Calculated properties

At the DFT-r2SCAN level, the neutral Ag vacancy (site 1 of 2) in tetragonal MgAg6Al [P4/mmm] (32-atom simulation cell) shows a mean outward shift of the defect site's first shell of neighbours of -0.033 Å and a largest shift of a host atom of 0.124 Å.